Calculated properties

Within r²SCAN, a single interstitial Ga atom in a-TaC (optimized from starting points in the largest free-volume pockets, avg. over sites) (remark: not checked against measurements; a learned potential made the glass; the glass settled further at some sites; an estimate, as the glass settled further at some sites) is found to have a heat of solution relative to bulk Ga of 0.51 eV.
a single interstitial Mg atom in a-NbN (optimized from starting points in the largest free-volume pockets, avg. over sites) was studied in PBEsol on r2SCAN geometries (remark: not checked against measurements; a learned potential made the glass; an estimate, as the glass settled further at some sites; the glass settled further at some sites), where its heat of solution relative to bulk Mg equals 0.07 eV.
Pt on Si's site in NiSi2 (Fm-3m) (rich limits set by the pure elements or spontaneous vacancies, ignoring other compounds) was studied in r²SCAN (remark: not checked against measurements; may not be converged with the cell's size), where its dissolution energy of Pt from bulk Pt (Ni-rich) equals -1.53 eV and its dissolution energy of Pt from bulk Pt (Si-rich) equals -1.37 eV.
Within PBEsol on r2SCAN geometries, a single interstitial Al atom in a-GeSe (defect charge +2, E<sub>F</sub> at mid-gap, mean over cells (lowest-energy site in each)) (remark: not checked against measurements; a learned potential made the glass; charge or spin leaves the guest in some cells) is found to have a heat of solution relative to bulk Al of -0.36 eV and a solution energy relative to a free Al atom of -4.17 eV.